With r²SCAN+rVV10, we obtain for 1T-PtTe$_2$(0001) deposited on monoclinic CuNbO$_3$(110) (remark: this method failed a lab check: work of separation) a work of separation of 0.409 J/m². Calculations on rutile IrO$_2$(110) deposited on X$_1$-La$_2$SiO$_5$(010) with r²SCAN+rVV10 (remark: this method failed a lab check: work of separation) yield a work of separation of 1.65 J/m². With r²SCAN+rVV10, we obtain for orthorhombic SrRuO$_3$(100) deposited on cubic SiGe(110) (remark: this method failed a lab check: work of separation) a work of separation of 2.62 J/m². Calculations on Cmce LaOS(110) on Fm-3m SrO(100) with r²SCAN+rVV10 yield a work of separation of 0.820 J/m², a shortest distance across of 2.30 Å and an interface dipole of 0.449 eV. With r²SCAN+rVV10, we obtain for cubic LaAlO$_3$(110) deposited on cubic Dy$_2$O$_3$(110) a work of separation of 1.67 J/m², a shortest distance across of 2.20 Å and an interface dipole of 1.14 eV. Calculations on orthorhombic Bi$_2$S$_3$(100) deposited on tetragonal LaOF(100) with r²SCAN+rVV10 yield a work of separation of 0.584 J/m², a shortest distance across of 2.31 Å and an interface dipole of 1.33 eV. With r²SCAN+rVV10, we obtain for Fm-3m NiSi2(111) on Fd-3m Bi2Ru2O7(111) a work of separation of 3.46 J/m² and a shortest distance across of 1.67 Å. Calculations on Pna21 CdP2(110) on Cc Cu2SnS3(010) with r²SCAN+rVV10 yield a work of separation of 0.915 J/m², a shortest distance across of 2.14 Å and an interface dipole of -1.13 eV. Calculations on Pnma GeSe(100) on P42/mnm TiO2(100) with r²SCAN+rVV10 yield a work of separation of 0.272 J/m², a shortest distance across of 2.83 Å and an interface dipole of -0.386 eV. Calculations on the Pb(111)–ZrO2-terminated BaZrO$_3$(001) (cubic perovskite structure) interface with r²SCAN+rVV10 (remark: this method failed a lab check: a work of adhesion's change between two substrates) yield a work of separation of 0.560 J/m², a work of adhesion (at most twice the metal's surface energy) of 0.562 J/m² and a contact angle of 78.0 degrees. With r²SCAN+rVV10, we obtain for cubic Nb$_3$Al$_2$C(100) deposited on rhombohedral AlF$_3$(01-12) (remark: this method failed a lab check: work of separation) a work of separation of 1.09 J/m². Calculations on orthorhombic CsPbBr$_3$(010) deposited on monoclinic Ba$_2$ZnO$_3$(001) with r²SCAN+rVV10 yield a work of separation of 1.13 J/m², a shortest distance across of 2.18 Å and an interface dipole of 2.43 eV. With r²SCAN+rVV10, we obtain for trigonal CaZn$_2$As$_2$(10-11) deposited on hexagonal ZnO(10-10) a work of separation of 1.13 J/m², a shortest distance across of 2.00 Å and an interface dipole of -0.442 eV. Calculations on triclinic HfZrO$_4$(001) [baddeleyite (001)] deposited on monoclinic TaON(100) with r²SCAN+rVV10 yield a work of separation of 2.64 J/m², a shortest distance across of 2.03 Å and an interface dipole of -0.852 eV. With r²SCAN+rVV10, we obtain for TiSi$_2$(001) [Fddd] deposited on hexagonal Ba$_4$Ta$_2$O$_9$(0001) (remark: this method failed a lab check: work of separation) a work of separation of 0.244 J/m². Calculations on cubic NiAl(110) deposited on tetragonal Sr$_4$As$_2$O(001) with r²SCAN+rVV10 (remark: this method failed a lab check: work of separation) yield a work of separation of 0.952 J/m².